Task: estimate the B3LYP-D4/C-PCM result for the third transition state in the aqueous oxidation of the Si-Si bond of Si(OH)3-SiH2BH3⁻ (a cluster model of boron-doped silicon) by peracetic acid (3 further explicit waters, etchant at 1 mol/L, multistep oxidation; at this point: Si-O forms, Si-Si breaks, O-O breaks and 2 H transfers).
Answer: Si–Si distance to the leaving group 2.403 Å and imaginary-mode frequency νi (magnitude) 424 cm^-1

Q: What does DFT-r2SCAN give for an O atom (bonded to 2 In and 2 Ga; 3.88 Å from the defect) at an O vacancy with one H 2.5 Å away (charge -1; as H on metal; the missing O was bonded to 2 In, 1 Ga and 1 Zn; the metals nearest to the vacant site are In at 1.8 Å, In at 1.9 Å, Ga at 2.3 Å, Zn at 2.5 Å and Zn at 3.7 Å) in amorphous In-Ga-Zn oxide (In:Ga:Zn = 1:3:2) (remark: not checked against measurements; a learned potential made the glass; metals trap two of the electrons, and in HSE06 such forms are almost never as stable as charge +1; without the cell's charged background, about 0.2 eV higher per unit of positive charge; with the core hole its sign may differ)?
A: The initial-state contribution to the O 1s binding energy shift from the average over O atoms in the defect-free film is 0.08 eV and the ΔEB(O 1s, initial state) with respect to the same site in the defect-free cell is -0.34 eV.

Q: What does PBEsol + Landauer transport give for Ru at the [1-10]-tilt Σ3 (111) symmetric grain boundary in bcc W (sitting substitutionally on W positions, solute excess counted as 5.75 solute atoms per nm²) (remark: the same calculation in r2SCAN missed its lab check on pure metals' clean boundaries; may not be converged)?
A: The solute contribution to the specific grain boundary resistance is 0.64 fΩ m², the ASR (area-specific resistance) is 2.05 fΩ m², the mean electron reflection probability is 65.5 % and the Landauer–Büttiker conductance per unit area is 0.3203 ×10¹⁵ S/m².

Task: estimate the ωB97M-V//ωB97X-D3(BJ) result for the gas-phase protolysis SnCl2 + (CH3)2NNH2 → Sn(CH3N(CH3)NH)Cl + HCl.
Answer: molar reaction enthalpy ΔrH at T = 298 K 69.4 kJ/mol, free enthalpy of reaction ΔrG at 100 °C and 1 bar 81.0 kJ/mol, free enthalpy of reaction ΔrG at 200 °C and 1 bar 84.7 kJ/mol, free enthalpy of reaction ΔrG at 300 °C and 1 bar 88.3 kJ/mol and free enthalpy of reaction ΔrG at 400 °C and 1 bar 91.8 kJ/mol

Q: What does HSE06 ΔSCF on r²SCAN geometries give for an O atom (neighbours Ga at 1.86 Å (which has 4 O), Ga at 1.87 Å (5 O), Zn at 2.13 Å (4 O), In at 2.57 Å (7 O); 2.49 Å from the defect) at interstitial H (charge -1; as H on metal; nearest metals Zn at 1.7 Å, Ga at 1.9 Å, Zn at 2.4 Å, Ga at 2.5 Å and In at 3.4 Å) in a-In–Ga–Zn–O with cation ratio In:Ga:Zn = 1:2:1 (remark: not checked against measurements; a learned potential made the glass; usually not the lowest form at this charge; without the cell's charged background, about 0.2 eV higher per unit of positive charge)?
A: The O 1s chemical shift in binding energy, referenced to the average of all O sites in the defect-free film is -0.47 eV.

Q: What does DFT-HSE06 give for the v_Zn–Cu_Zn center in wurtzite ZnO in P6_3mc (spin magnetic moments of 2 and 1 μB in charge states -1 and -2, respectively, metastable in charge state -1) (remark: the carrier changes its orbital on the way; from an extrapolated curve; such barriers missed their lab check, and real ones can be far lower)?
A: The classical hole capture barrier at charge -2 from the configuration coordinate diagram is 0.13 eV.

Task: estimate the RPBE result for a single Mn adatom on 3% biaxially tensile-strained Ag(111) (remark: not checked against measurements).
Answer: hopping diffusion barrier E_hop along the lowest-barrier direction 0.036 eV

Q: What does DFT-HSE06 give for a regular O atom near the interface of amorphous SiO2 on rutile SnO2(101) (3.7 Å into the amorphous SiO2 from interface 1, total charge +1, reaction: O-H → H on another O, sought towards the channel's middle) (remark: one path at one site in one model; the reactants have a lower arrangement; not checked against measurements)?
A: The reaction energy is -0.60 eV.

Q: What does r²SCAN ΔSCF on r²SCAN+rVV10 geometries give for a C atom (bonded to 2 H, N and C; one of 4 alike) of intact adsorbed SiH2(NEt2)2 on Mo(110) (clean surface) (0.65 nm⁻² coverage) (remark: its lab check passed, but had no case like this; at best metastable, as a reacted form is lower)?
A: The C 1s core-level binding energy relative to EF (calibrated against one experimental peak) is 285.75 eV.

Q: What does DFT-r2SCAN give for CoAl in Pm-3m (uniaxial tension along [111] superimposed on a constant hydrostatic pressure of 4 GPa, other stress components relaxed, stress and strain relative to the hydrostatic state) (remark: run without spin, though a magnetic state lies lower at the highest stress)?
A: The [1-10] lateral strain at a longitudinal tensile strain of 1% is -0.2 %, the [1-10] lateral strain at a longitudinal tensile strain of 2.5% is -0.5 %, the [1-10] lateral strain at a longitudinal tensile strain of 5% is -0.9 %, the [1-10] lateral strain at a longitudinal tensile strain of 7.5% is -1.4 %, the [1-10] lateral strain at a longitudinal tensile strain of 10% is -1.8 % and the [1-10] lateral strain at a longitudinal tensile strain of 12.5% is -2.3 %.

Q: What does LAK on r²SCAN geometries give for Pb-doped GaAs (F-43m, 6.25% of Ga sites substituted, 1.4×10²¹ cm⁻³) (neutral dopants in a periodic supercell, undoped r2SCAN lattice parameters, without SOC) (remark: not checked against measurements; its carriers are neither clearly free nor bound)?
A: The computed center of gravity of the majority-spin in-gap impurity band relative to the valence-band maximum is 1.19 eV, the computed energy of the in-gap impurity band bottom in the majority-spin channel with respect to the valence band edge is 0.65 eV, the computed height of the majority-spin in-gap dopant band top above the VB edge is 1.32 eV, the electron occupancy of the in-gap impurity band in the majority-spin channel is 96 %, the dopant (Pb) contribution to the spin-majority defect band in the gap is 27 % and the proportion of the impurity-induced majority-spin gap states on the lead atom's nearest neighbours is 47 %.

Q: What does r²SCAN with half a core hole give for an O atom (neighbours Ga at 1.86 Å (which has 4 O), Ga at 1.89 Å (4 O), Ga at 1.98 Å (3 O); 3.29 Å from the defect) at an O vacancy (charge 0; the missing O was bonded to 2 In, 1 Ga and 1 Zn; nearest metals In at 1.7 Å, Ga at 1.8 Å, In at 2.7 Å, Zn at 2.7 Å and Ga at 3.6 Å) in a-In–Ga–Zn–O with cation ratio In:Ga:Zn = 3:1:2 (broadened by 1 eV, energy scale aligned to the experimental peak of ZnO) (remark: such values missed their lab check; a learned potential made the glass)?
A: The O K-edge absorption threshold (taken at a cross-section of 0.25 Mb) is 532.40 eV, the O K-edge XAS centroid (528–548 eV) is 538.84 eV, the E_peak (O K-edge XAS, peak 1 of 2) is 535.4 eV and the absorption peak position E_peak at the O K edge (peak 2 of 2) is 539.0 eV.

Task: estimate the DFT-PBEsol result for a (111) superlattice of perovskite BaTiO3 and CaTiO3 (1 and 1 cation planes in turn, stress-free) (remark: not checked against measurements).
Answer: total energy relative to the perovskite end members (0.5 BaTiO3 + 0.5 CaTiO3) 197.0 meV per formula unit

Q: What does rev-vdW-DF2 give for the reaction Cu(hfac)(cod)* → Cu(hfac)* + cod* on Al-terminated θ-CuAl2(001) precovered with 3.8 CH3 per nm² (1.83 nm² cell, cod: 1,5-cyclooctadiene, hfac: hexafluoroacetylacetonate) (remark: this method missed its lab check on clean surfaces' barriers; the saddle has no imaginary mode on a rigid slab; the surface itself rearranges; the search may have missed a lower arrangement of the layer; further bonds break past the saddle)?
A: The TS energy vs. gas-phase reactant is -2.39 eV.

Q: What does DFT-HSE06 give for the Li_i–Mg_Si center in α-quartz SiO2 in P3_221 (charge +1, spin 1, about C2 symmetry, nucleus: O with 2 Si at 1.60 to 1.63 Å, 2.5 Å from the atom with the most spin, mean of 2 alike) (remark: the ground state is unsure)?
A: The isotropic ¹⁷O hyperfine constant A_iso is -5.08 MHz, the axial component of the ¹⁷O hyperfine tensor, (A∥ − A_iso)/2 is -5.95 MHz, the e²qQ/h for ¹⁷O is -4.73 MHz, the electric field gradient asymmetry parameter is 0.21, the spin density integrated over the atom's Voronoi cell is 0.062 electrons and the site-projected net spin of s character (PAW sphere) is 0.002 electrons.

Q: What does DFT-PBEsol give for one Cu atom coadsorbed with 0.25 monolayer of N on Pt(111) (remark: not checked against measurements; the added element's arrangement is assumed)?
A: The hopping diffusion barrier E_hop along the lowest-barrier direction is 0.328 eV.

Q: What does ωB97M-V//ωB97X-D3(BJ) give for the gas-phase oxygen atom transfer (OAT) reaction of PtCl2(CO)2 with N2O forming PtOCl2(CO)2 and N2?
A: The tunneling factor κ from the Eckart model at 100 °C for the triplet pathway's highest transition state is 1.4, the tunneling factor κ from the Eckart model at 200 °C for the triplet pathway's highest transition state is 1.2, the tunneling factor κ from the Eckart model at 300 °C for the triplet pathway's highest transition state is 1.2 and the tunneling factor κ from the Eckart model at 400 °C for the triplet pathway's highest transition state is 1.1.

Task: estimate the HSE06 on r²SCAN geometries result for an O atom (bonded to 2 In and 2 Ga; 2.57 Å from the defect) at interstitial H (charge +1; as a hydroxyl; nearest metals Ga at 2.4 Å, In at 2.6 Å, Ga at 2.6 Å, In at 2.9 Å and In at 2.9 Å) in a-In–Ga–Zn–O with cation ratio In:Ga:Zn = 3:1:1 (remark: such values missed their lab check; a learned potential made the glass).
Answer: ¹⁷O quadrupolar coupling constant C_Q 2.20 MHz

Task: estimate the PBEsol on HSE06 geometries result for the v_Y–v_O center in cubic Y2O3 (charge -2, spin 1/2, on the Y site with 6 O at a mean 2.28 Å, about C1 symmetry, nucleus: Y with 5 O at 2.11 to 2.34 Å, 3.7 Å from the atom with the most spin) (remark: hardly checked against measurements for such a metal; the orbital term is left out, and may be large; the isotropic part lacks core polarization).
Answer: isotropic HFCC of ⁸⁹Y -34.4 MHz and Y-89 axial HFCC b (A∥ = a_iso + 2b) -3.62 MHz

Q: What does DFT-r2SCAN give for the Zr-S pair (Zr on Cu's site and S on Cu's site) in Cu in Fm-3m (cell with 108 lattice sites, actual separation 4.57 Å, nominal site separation 4.37 Å, 2 mutual host neighbours)?
A: The d_min(S-Cu) is 2.44 Å and the distance of the sulfur atom from its nominal lattice position is 0.17 Å.

Q: What does DFT-r2SCAN give for cleavage through a sheet of Sb on Si sites in the (100) plane of Si in Fd-3m (1.69 Sb atoms/nm² (1 per 4 primitive surface cells), charge-neutral supercell, cleaved between atomic layers 1.36 Å apart)?
A: The rigid decohesion energy at an opening of 0.25 Å is 0.257 J/m^2, the rigid decohesion energy at an opening of 0.45 Å is 0.749 J/m^2, the rigid decohesion energy at an opening of 0.57 Å is 1.115 J/m^2, the rigid decohesion energy at an opening of 0.65 Å is 1.364 J/m^2, the rigid decohesion energy at an opening of 0.9 Å is 2.059 J/m^2 and the rigid decohesion energy at an opening of 1.4 Å is 3.035 J/m^2.

Task: estimate the DFT-HSE06 result for the Y_Hf–S_O center in monoclinic HfO2 (defect charge 0, S = 1/2, O position (3 × Hf, d_avg = 2.08 Å), ~C1 point symmetry) (remark: this charge is never the stable one).
Answer: N↑ − N↓ summed over all Hf atoms 0.00 electrons, N↑ − N↓ summed over all O atoms 0.42 electrons, N↑ − N↓ summed over all S atoms 0.56 electrons and N↑ − N↓ summed over all Y atoms 0.02 electrons

Task: estimate the DFT-r2SCAN result for PtAl2 in Fm-3m (C1 (fluorite) structure, hydrostatic pressure held at 4 GPa, pulled along [111] with the remaining stresses relaxed to that hydrostatic state, stress and strain zeroed after pressurization).
Answer: transverse strain perpendicular to the loading direction and to [1-10] at 1% tensile strain -0.4 %, transverse strain perpendicular to the loading direction and to [1-10] at 2.5% tensile strain -0.9 %, transverse strain perpendicular to the loading direction and to [1-10] at 5% tensile strain -1.8 %, transverse strain perpendicular to the loading direction and to [1-10] at 7.5% tensile strain -2.7 %, transverse strain perpendicular to the loading direction and to [1-10] at 10% tensile strain -3.6 % and transverse strain perpendicular to the loading direction and to [1-10] at 12.5% tensile strain -4.5 %

Task: estimate the DFT-HSE06 result for Fe on Si's site in 3C-SiC in F-43m (3C polytype, charge +1, spin 1/2, about D2d symmetry) (remark: the ground state is unsure; may be spin-contaminated).
Answer: N↑ − N↓ summed over all C atoms -0.79 electrons, N↑ − N↓ summed over all Fe atoms 1.74 electrons and N↑ − N↓ summed over all Si atoms 0.05 electrons